Computed values

[DFT (r2SCAN)] (20-23)-oriented MnFe6Ge2 surface [P-3m1, no. 164]: E_surf = 1.95 J/m²